Computed values

aqueous [B(C6H4O2)(OH)2]⁻, tetrahedral, singlet, ligand bound by 2 phenolic O; ligand, in any protonation state: catecholate | ωB97M-V/SMD//B3LYP-D4 with no outer waters | lowest Wiberg bond order from B to the ligand's phenolic O 0.66 | highest Wiberg bond order from B to the ligand's phenolic O 0.68 | WBI of the B–O(hydroxide) bond 0.83